Computed values

4Hb-TaSe2 in P6_3/mmc, Al_Ta defect (site 1 of 2), 1 of 12 replaced
functional: LDA
density of electronic states g(E) within roughly 0.4 eV on either side of the Fermi level: 0.504 states/eV per atom